Simulation summary

r2SCAN+rVV10//rev-vdW-DF2 run on CH3C(O)CCHC(CCH)CH(CH)CH2 on the (10-15) surface of ruthenium (remark: the same calculation in rev-vdW-DF2 missed its lab check) finished: E_f [CH4(g)/H2O(g)/H2(g) reference] = 9.29 eV